DFT results

Crystal & Space group & Functional & Electronic permittivity & Ionic permittivity & Refractive index & Birefringence & Reflectance below the gap & Electronic polarisability [Å³ per formula unit] \\
\hline
cesium peroxodisulfate & P2_1/c, No. 14 & r2SCAN & 2.34 & 3.11 & 1.53 & 0.085 & 0.044 & 16.3 \\
Sr2GdCu2GaO7 & Ima2, No. 46 & r2SCAN and HSE06 & 4.18 & 9.74 & 2.04 & 0.146 & 0.118 & 20.8 \\